DFT results

Formula  Symmetry  Case  Functional  Remark  Result
low-density a-InGaZnO4 (ρ = 5.53 g/cm³)  -  O atom (bonded to 1 Ga and 2 Zn; 3.92 Å from the defect) at an O vacancy holding two H (charge 0; as two H on metals; the missing O was bonded to 3 In and 1 Ga; nearest metals Ga at 1.9 Å, In at 2.3 Å, In at 2.4 Å, In at 2.8 Å and In at 3.6 Å)  LAK on r²SCAN geometries  such values missed their lab check; a learned potential made the glass; includes a lasting rearrangement of the glass  quadrupole coupling C_Q of ¹⁷O 4.14 MHz
aqueous cleavage of the Si-O bond of Si(OSiH3)2(OH)-OSiH3 (a cluster model of SiO2) by water (helped by NH4⁺)  -  3 additional explicit water molecules, 1 M etchant, associative mechanism  PBE0-D3(BJ)/SMD//B3LYP-D4  this method missed its lab check  Gibbs energy barrier at 25 °C (largest rise from the reactants or any minimum reached first) 84.9 kJ/mol; log10 of the Eyring rate per bond in s⁻¹ (25 °C, 1 mol/L of etchant) -2.1
aqueous cleavage of the Si-O bond of Si(OH)2-O in the ring Si(OH)2O(Si(OH)2O) (a cluster model of strained SiO2) by OH⁻  -  3 additional explicit water molecules, 1 M etchant, associative mechanism  LC-ωPBE-D3(BJ)/SMD//B3LYP-D4  this method missed its lab check; the change with temperature is unreliable  log10 of the Eyring rate per bond in s⁻¹ (80 °C, 1 mol/L of etchant) 7.0
Ru  P6_3/mmc, hexagonal  under uniaxial tension along [10-10], all other stress components relaxed  PBEsol  -  true tensile stress (at 15% tensile strain) 42.7 GPa; true tensile stress (at 16.2% tensile strain) 42.7 GPa; true tensile stress (at 17.5% tensile strain) 42.7 GPa; true tensile stress (at 20% tensile strain) 41.3 GPa
Al(N(CH3)2)3 adsorbed on Al/Co-terminated CoAl(110)  -  -  optB88-vdW//rev-vdW-DF2  the same calculation in rev-vdW-DF2 missed its lab check  adsorption energy (negative if bound) -2.67 eV; formation energy (against Al(s), CH4(g), NH3(g) and H2(g)) 1.96 eV
BN  F-43m, cubic  vacancy on the B sublattice (V(B)), charge 0, spin 3/2, about Td symmetry, nucleus: B with 4 N at 1.56 Å, 2.97 Å from the atom with the most spin, mean of 6 alike  r²SCAN on HSE06 geometries  in a test radical the isotropic part was over 25% off the all-electron value  isotropic ¹¹B hyperfine coupling a -0.47 MHz; axial ¹¹B hyperfine coupling b (A∥ = a + 2b) 0.35 MHz
gas-phase dissociative ionization e⁻ + WOF4(NHMe2) → WOF4 + HNMe2⁺ + 2 e⁻  -  -  PBE0-D3(BJ)//ωB97X-D3(BJ)  not checked against measurements  thermochemical threshold energy at 0 K 9.21 eV
gas-phase dissociative electron attachment e⁻ + TeCl(NHMe) → Te(NHMe) + Cl⁻  -  -  B2GP-PLYP-D3(BJ)//ωB97X-D3(BJ)  not checked against measurements  thermochemical threshold energy at 0 K -0.81 eV
gaseous B(NH2)2⁻  -  singlet, anion of: diamidoboron  ωB97X-D3(BJ)  -  zero-point energy 1.432 eV; lowest harmonic wavenumber 99 cm-1; highest harmonic wavenumber 3745 cm-1
gas-phase reaction CrCp(CO)2(NO) → CrCp(CO)(NO) + CO  -  -  PBE0-D3(BJ)  -  Cr-C distance to the leaving ligand in the reactant 1.843 Å; total Wiberg-Mayer bond order to the leaving ligand 0.94; relaxed force constant of the bond that breaks 283 N/m; Bader charge on the leaving ligand in the reactant -0.25 e; electronic dissociation energy to unrelaxed fragments 211 kJ/mol
H in-diffusion at Sc-terminated ScSi(010)  -  axes c < a < b, 1.7 H atoms/nm², from its most stable site on the surface to that up to 2.15 Å deep  RPBE on rescaled rev-vdW-DF2 geometries  not checked against measurements  overall barrier (without zero-point energy) 1.42 eV
gaseous AlMe2(SiH3)  -  name: dimethyl(silyl)aluminium  ωB97M-V without VV10//ωB97X-D3(BJ)  -  dipole moment 1.34 D
amorphous SiC:H with a hydrogen content of 42 at.% (simulation cell Si40C44H60)  -  reaction Si-CH3 + NH3 → Si-NH2 + CH4 of one molecule with one Si-CH3 bond, at one 1.86 Å bond picked for a low product, with the attacked Si bonded to 4 C, and the leaving C to 3 H and 1 Si at angles of 107°, 113° and 114° to the bond, with the molecule beside it, before it reacts  r²SCAN+rVV10  the glass is a bond-switching model  distance from the attacked Si to the leaving C 1.84 Å; distance from the attacked Si to the molecule's N 4.26 Å; distance from the molecule's N to the transferred H 1.02 Å; distance from the leaving C to the transferred H 2.60 Å
interstitial O in a TiN(111)/m-HfO2(001)/TiN(111) stack  -  at a depth of 3.5 Å into the electrode from interface 1, 6.3×10¹³ cm⁻²  LAK  one site in one model; the defect moves or rebonds away from this site; only metastable here  Bader charge of the O atom -1.48 e
tetragonal SnO  -  Cl atom occupying an O lattice site (Cl(O))  r²SCAN+rVV10 with HSE06 band edges  a further charge may be stable; this method missed its lab check  highest stable charge 1 e; lowest stable charge 0.00 e
HCl-mediated splitting of the Hf–O bond in the HfF3-OSi(OH)3 cluster model of hafnium silicate in aqueous media  -  pathway with the new ligand coordinating to the metal first, 3 additional explicit waters, preformed etchant complex at 1 mol/L  ωB97M-V/SMD//B3LYP-D4  this method missed its lab check; the change with temperature is unreliable; the metal has fewer neighbors than in many solids, so may react far more easily than its film; the metal may hold too few waters; ωB97M-V's barriers on metals are below measured ones; forms with a further bridge, which can be much lower, were left out  Gibbs energy barrier at 80 °C (largest rise from the reactants or any minimum reached first) 24.6 kJ/mol; log10 of the Eyring rate per bond in s⁻¹ (80 °C, 1 mol/L of preassociated etchant) 9.2